DFT (r2SCAN) gives Ni2PrAs2 (P4/nmm) a reflectance at 450 nm of 48 %, a reflectance at 550 nm of 50 %, a reflectance at 633 nm of 48 % and a reflectance at 650 nm of 48 %.